First-principles data

In experiments on Al1 Li3 N2 (Ia-3), the band gap is 4.4 eV (direct). Within HSE06 hybrid DFT, Al1 Li3 N2 (space group I-42d, No. 122) is found to have a calculated direct band gap of 4.00 eV.